DFT results

| formula | symmetry | system | functional | remark | result | observed |
|---|---|---|---|---|---|---|
| Sm3Cu3Sb4 | I-43d | interstitial Zn | a hydrogen-like model (on r2SCAN's band mass) | a hydrogen-like estimate; 4f levels left out | defect donor level below the conduction band edge 0.00 eV; ionisation energy of the defect's deepest level with respect to the closer band edge 0.02 eV | - |
| Ag<sub>2</sub>CdGeSe<sub>4</sub>(101) surface | I-4 | - | r2SCAN meta-GGA | - | E<sub>surf</sub> 0.30 J m-2 | - |
| Pd<sub>4</sub>Zn | R-3m | - | r2SCAN meta-GGA | - | bulk modulus K 171 GPa | - |
| Y<sub>2</sub>In(103) surface | Pnma | - | r2SCAN meta-GGA | - | E<sub>surf</sub> 1.08 J m-2 | - |
| Y<sub>3</sub>U<sub>2</sub>O<sub>10</sub> | C2/m | - | HSE06 hybrid DFT | - | computed E<sub>gap</sub> 1.64 eV | - |
| BaPbI<sub>4</sub> | C2/m | - | the RPA on parting layers (on PBEsol's orbitals, with r2SCAN+rVV10's spacing and relaxation) | - | RPA interlayer binding energy 8.2 meV Å⁻² | - |
| YCu2O4 | C2/c | - | r2SCAN meta-GGA | - | bulk modulus K 175 GPa | - |
| Ca6Pt2N | P21/c | - | HSE06 hybrid DFT | - | computed E<sub>gap</sub> 0.00 eV | - |
| Zr<sub>3</sub>SnC | Pm-3m | - | r2SCAN+rVV10 | - | volume 18.9 Å³/atom | - |
| Li<sub>2</sub>SnTeO<sub>6</sub> | Pnn2 | - | r2SCAN, averaged at 300 K, over all directions | - | average hole effective mass 2.83 mₑ | - |
| Sc<sub>2</sub>ZrN<sub>3</sub> | C2/m | - | r2SCAN meta-GGA | - | weighted surface energy of the Wulff shape 1.47 J m-2; particle flatness (Wulff model) 1; Wulff shape elongation 1; Wulff crystal sphericity 0.81; energy of formation for a particle 5 nanometres in size -1.984 eV/atom | - |
| Cu<sub>3</sub>In | P6<sub>3</sub>/mmc | - | r2SCAN meta-GGA | - | ΔH<sub>f</sub> -0.01 eV/atom | - |
| ordered Mg<sub>0.8</sub>Zn<sub>0.2</sub>O | C2/m | - | HSE06+D3 | - | computed E<sub>gap</sub> 5.72 eV | - |
| Ta<sub>2</sub>Al | I4/mcm | - | r2SCAN meta-GGA | - | net magnetic moment μ 0.00 Bohr magnetons per atom | - |
| wurtzite MgSe | - | - | HSE06 hybrid DFT | - | computed lowest direct bandgap 3.65 eV; computed band-gap energy (incl. SOC) 3.54 eV | MgSe (zinc blende, F-43m): band gap = 4.05 eV (300 K) |
| YZr<sub>3</sub>N<sub>4</sub> | Pm-3m | - | r2SCAN meta-GGA | - | volume 12.6 Å³/atom | - |
| Fe<sub>3</sub>Al<sub>4</sub> | I4/mmm | - | r2SCAN meta-GGA | - | ΔH<sub>f</sub> -0.20 eV/atom | - |
| GdNiZn | Pnma | - | r2SCAN meta-GGA | - | ΔH<sub>f</sub> -0.39 eV/atom | - |
| TaNiP(210) surface | Pnma | - | the study of adsorption in HSE06+D4 (starting from r2SCAN's structures) | - | adsorption energy E<sub>ads</sub> of COOH calculated using HSE06 with the D4 dispersion correction -1.96 eV; HSE06+D4 adsorption energy difference (COOH minus HCOO) 1.04 eV; adsorption energy E<sub>ads</sub> of HCOO calculated using HSE06 with the D4 dispersion correction -2.99 eV | - |
| ScNbN<sub>2</sub>(10-14) surface | R-3m | - | r2SCAN meta-GGA | - | work function φ 2.66 eV | - |
| Cu4Al3 | R-3 | - | r2SCAN meta-GGA | - | minimum anti-site pair energy 0.14 eV | - |
| Y<sub>2</sub>Sc<sub>3</sub>Rh<sub>2</sub>(20-1) surface | C2/c | - | r2SCAN meta-GGA | - | work function φ 3.46 eV | - |
| ordered Zr<sub>0.5</sub>Ti<sub>0.5</sub>N | R-3m | neutral V<sub>N</sub>, in the nitrogen-rich limit | r2SCAN meta-GGA | - | formation energy E<sub>f</sub> 3.24 eV | - |
| Pr<sub>5</sub>AgSn<sub>3</sub>(0001) surface | P6<sub>3</sub>/mcm | - | r2SCAN+rVV10 | - | work function φ 2.93 eV | - |